{"formula": "α-quartz SiO2", "sg": "P3221", "case": "Sn on Si's site", "xc": "r²SCAN", "closest tin–oxygen distance, charge state +1 [Å]": 1.88, "displacement of Sn from the lattice site in charge state +1 [Å]": 0.45, "closest tin–oxygen distance, charge state 0 [Å]": 1.91, "displacement of Sn from the lattice site in charge state 0 [Å]": 0.11, "closest tin–oxygen distance, charge state -1 [Å]": 2.00, "displacement of Sn from the lattice site in charge state -1 [Å]": 0.39}
{"formula": "monoclinic hafnium oxide", "case": "Sn replacing Hf", "xc": "r²SCAN", "remark": "this charge state isn't settled", "closest tin–oxygen distance, charge state +2 [Å]": 2.03, "displacement of Sn from the lattice site in charge state +2 [Å]": 0.22, "closest tin–oxygen distance, charge state +1 [Å]": 2.04, "displacement of Sn from the lattice site in charge state +1 [Å]": 0.12}